{"formula": "freestanding (001)-oriented monoclinic Hf0.5Zr0.5O2 (P21/c) thin film with a thickness of 6 cation layers", "case": "Hf and Zr in alternate planes, 2×1 cell, bare, doped with 1 La for Hf and 1 F for O per 53 Å² cell, dopants in the second cation layer at the face with the lower vacuum level before doping", "xc": "PBEsol on r2SCAN+rVV10 geometries", "remark": "not checked against measurements", "La doping energy relative to hexagonal La2O3 and HF as reactants and monoclinic HfO2 and H2O as products [eV per La]": -0.862, "Δ(ΔE_vac) on doping (higher minus lower vacuum-level face of the undoped film) [eV]": -0.52}
{"formula": "a free-standing (010) film of 6 cation layers cut from polar orthorhombic (Pca21) HfO2", "case": "polar axis c, 2×1 cell, bare, doped with 1 La for Hf and 1 interstitial H per 53 Å² cell, dopants in the middle layers", "xc": "r2SCAN on r2SCAN+rVV10 geometries", "remark": "not checked against measurements", "solution energy relative to hexagonal La2O3, H2O and monoclinic HfO2 [eV per La]": -0.267}
{"formula": "freestanding (001)-oriented monoclinic ZrO2 (P21/c) thin film with a thickness of 6 cation layers", "case": "2×1 cell, bare, 1 La_Zr + 1 H_i per 54 Å² cell, dopants in the middle layers", "xc": "PBEsol on r2SCAN+rVV10 geometries", "remark": "not checked against measurements", "solution energy relative to hexagonal La2O3, H2O and monoclinic ZrO2 [eV per La]": 0.166, "magnitude of the doping-induced change in the vacuum-level step [eV]": 0.15}
{"formula": "freestanding (10-10)-oriented film of wurtzite AlN (P63mc, 6 cation layers thick)", "case": "3×2 cell with bare faces: 1 La substituted for Al, 92 Å² cell, dopant layer = outermost cation layer", "xc": "r2SCAN on r2SCAN+rVV10 geometries", "remark": "not checked against measurements", "solution energy (taking up rock-salt LaN and giving off wurtzite AlN) [eV per La]": -1.311, "change in vacuum-level offset upon doping (face nearer the dopants minus far face) [eV]": -1.11}